| Crystal | Symmetry | Case | Theory | Remark | Result |
|---|---|---|---|---|---|
| SiGe | I-4m2 | - | r2SCAN | - | formation energy from the elements 0.02 eV per atom |
| GeBi2Sb2Te7 | P3m1 | ε_biax = -1.5% in the (0001) plane | r2SCAN | doubtful: the result may have an error that comes from the set-up or the analysis | effective mass of electrons 0.10 m_e |